DFT results

| crystal | case | method | remark | leaving-group distance d(Ti–O_lg) at the attacked Ti [Å] | Ti–H distance (attacked atom to the molecule's attacking atom) [Å] | distance between the attacking H of the molecule and the transferred H [Å] | distance between the leaving O and the transferred H [Å] |
|---|---|---|---|---|---|---|---|
| amorphous phase of TiO₂ | reaction Ti-O + H2 → Ti-H + H-O of one molecule with one Ti-O bond, reactant state with the molecule at the site, one scissile bond of 1.83 Å picked for a low-energy TS, attacked Ti centre bearing 6 O, departing O bearing 2 Ti at 146° to the scissile bond | r2SCAN+rVV10 | a learned potential made the glass | 1.83 | 3.74 | 0.74 | 2.08 |